DFT results

Calculations on hafnium zirconate (Pmma) with DFT (LDA) yield a calculated band gap of 4.22 eV. With WC, we obtain for sulvanite-type copper tantalum telluride a calculated band gap of 1.12 eV. With DFT-PBEsol, we obtain for MgCdZn2O4 (P-42m) a calculated band gap of 0.72 eV. With DFT (LDA), we obtain for InB2N2P (Imm2) a calculated band gap of 0.00 eV. Calculations on HfTiGe2 (Pmma) with LAK yield a calculated band gap of 0.00 eV. With rSCAN, we obtain for HgZn5Se6 (Pm) a calculated band gap of 1.10 eV. With DFT-PBEsol, we obtain for HfZrWC (P-6m2) (on the lattice of HfTiWC) a calculated band gap of 0.00 eV. Calculations on Cd4Hg2S3Se3 (P3m1) with PBEsol+U yield a calculated band gap of 0.00 eV. With HSE06@PBE, we obtain for Ba3ZrHf2O9 (P4/mmm) (+3% uniaxial strain along [001]) a calculated band gap of 5.15 eV. With GW (G0W0 from PBEsol), we obtain for InAlO3 (Imma) (+2% biaxial strain in the (010) plane) a calculated band gap of 2.81 eV. Calculations on SnGeSSe (R3m) with DFT (r2SCAN) yield a calculated band gap of 0.39 eV. With r2SCANh, we obtain for AlIn2GaO6 (R3) a calculated band gap of 3.33 eV.